Simulation summary

Ga2AlNP2 in #44, -3% equibiaxial strain in (001) | r2SCAN | E_strain 17.95 meV atom⁻¹ | average in-plane stress (tensile positive) -5.921 GPa